At the DFT (PBE) level, O13Pb4Sb2Ti2 (space group #44) (ε_biax = +0.75% in the (100) plane) shows a first-shell Pb bond distance (max.) of 2.999 angstrom and an εzz (z normal to the (100) plane) of -0.478 %.